{"compound": "SnSiO4", "space_group": "#65", "method": "GW (G₀W₀@PBE)", "theoretical E_g [eV]": 3.7}
{"compound": "W4S7Se", "space_group": "#156", "system": "at p = 1 GPa", "method": "GFN1-xTB (tight binding)", "V/N [Å^3/atom]": 17}
{"compound": "SnNiTe2", "space_group": "#166", "method": "PET-OMat-S (machine-learned potential)", "E_f [eV per atom]": -0.1}
{"compound": "In3Si6N11", "space_group": "#100", "method": "GGA-PBEsol", "V/N [Å^3/atom]": 12}
{"compound": "Cu3Mn", "space_group": "#47", "method": "GGA-PBEsol", "remark": "not the ground state", "density [g/cm3]": 8.543, "average nearest-neighbor distance [angstrom]": 2.539, "lattice constant a [angstrom]": 2.602, "b-axis lattice constant [angstrom]": 3.515, "cell parameter along the c axis [angstrom]": 5.220, "average nearest-neighbor distance at the 12-coordinate Mn site [angstrom]": 2.577}
{"compound": "Pt4S2Se3Te3", "space_group": "#156", "method": "vdW-DF-cx", "E_f [eV per atom]": -0.3}
{"compound": "Pt2CuAl6", "space_group": "I4/mmm", "system": "-0.75% biaxial strain in the (001) plane", "method": "GGA-PBE", "electronic density of states near the Fermi level (within about 0.2 eV) [states/eV per atom]": 0.362, "strain energy per atom [meV/atom]": 0.756, "average in-plane stress (σ_xx + σ_yy)/2 (tensile > 0) [GPa]": -1.046}
{"compound": "Cd5SnO6", "system": "atomically thin sheet", "method": "HSE06@PBE", "theoretical E_g [eV]": 1.5}